DFT results

compound, symmetry, functional, result
SrS3, "P4bm, #100", r²SCAN, enthalpy of formation -1.16 eV per atom
BiGeSbO6, P312, r²SCAN, largest principal effective mass of holes 0.80 m₀; separation ΔE between the top valence band and the next lower band at the hole band edge 1.47 eV; smallest splitting between the lowest and next conduction bands near the conduction band minimum 1.62 eV; smallest energy separation to the next band among states near the valence band maximum 1.25 eV
YAgS2, "Fd-3m, #227", r²SCAN, cell volume per atom 21.6 A^3/atom
LiNiRhGe, "F-43m, #216", r²SCAN, cell volume per atom 11.9 A^3/atom
NaNbS2, "P-6m2, #187", r2SCAN+rVV10, "DOS effective mass of electrons mde 1.97 m₀; electron effective mass in the lightest direction 0.44 m₀; maximum directional electron effective mass 0.72 m₀; vertical energy gap from the conduction band edge to the next band up 1.15 eV; m*_DOS,h 0.69 m₀; effective hole mass mh* along the direction of smallest mass 0.45 m₀"
ordered In0.5Al0.5As, "R3m, #160", "r2SCAN, static, by perturbation theory", powder-averaged static SHG coefficient 47.58 pm/V; static SHG d_max (parallel polarizations) 83.91 pm/V
TlAu(SO4)2, "C2/m, #12", r2SCAN+rVV10, mass density 5.96 g/cm³; energy relative to the most stable decomposition products -4 meV atom⁻¹; cohesive energy 4.08 eV per atom
NiCuAu2, "Fm-3m, #225", r²SCAN, net spin moment 0.00 μ_B/atom
LiBaPO4, "P31c, #159", HSE, calculated direct band gap 6.37 eV
AgCuThTe3, "Cmcm, #63", HSE, calculated bandgap 0.68 eV
HfRh3, Pm-3m, r²SCAN, hyperbolic bandwidth 0.00 eV; C*ab 20; perceptual lightness L* 77; color coordinate a* 20; CIELAB b* 0.00; lowest of the three principal plasma energies 6.14 eV
GeBr2, P-3m1, the Bethe-Salpeter equation (on r2SCAN's bands), BSE binding energy of the lowest singlet exciton 0.189 eV